[HSE] wurtzite aluminum nitride, substitutional Se on the N site (Se_N), lowest-energy configuration for each charge state (remark: not checked against measurements): min eig(Pij), elastic dipole tensor, q = +1, EF − E_VBM = 0 (positive for expansion) = 18.0 eV, elastic dipole tensor, middle principal component, q = +1, EF at VBM, positive if the defect expands the lattice = 18.0 eV, P1 in the +1 charge state for EF = Ev (elastic dipole principal values ordered P1 ≥ P2 ≥ P3, positive for dilatation of the crystal) = 25.1 eV
[r²SCAN] wurtzite GaN (P63mc), Be on Ga's site, in its lowest form at each charge (remark: not checked against measurements): min eig(Pij), elastic dipole tensor, q = -1, EF − E_VBM = 0 (positive for expansion) = -9.7 eV, elastic dipole tensor, middle principal component, q = -1, EF at VBM, positive if the defect expands the lattice = -9.7 eV, P1 in the -1 charge state for EF = Ev (elastic dipole principal values ordered P1 ≥ P2 ≥ P3, positive for dilatation of the crystal) = -6.6 eV
[r²SCAN] monoclinic HfO2 (P21/c), Pb on Hf's site, in its lowest form at each charge (remark: not checked against measurements): min eig(Pij), elastic dipole tensor, q = -2, EF − E_VBM = 0 (positive for expansion) = 15.9 eV, elastic dipole tensor, middle principal component, q = -2, EF at VBM, positive if the defect expands the lattice = 21.2 eV, P1 in the -2 charge state for EF = Ev (elastic dipole principal values ordered P1 ≥ P2 ≥ P3, positive for dilatation of the crystal) = 29.4 eV
[DD-r²SCAN] anatase titanium dioxide, H–Al defect pair (H_i–Al_Ti), lowest-energy configuration for each charge state (remark: not checked against measurements): lowest principal value of the force dipole tensor at defect charge q = 0 (positive when it dilates the crystal) = -3.1 eV, intermediate eigenvalue of the elastic dipole tensor in charge state 0 (positive for lattice expansion) = -2.2 eV, highest principal component of the elastic dipole tensor, P_max (charge state 0, positive for expansion of the host) = -1.0 eV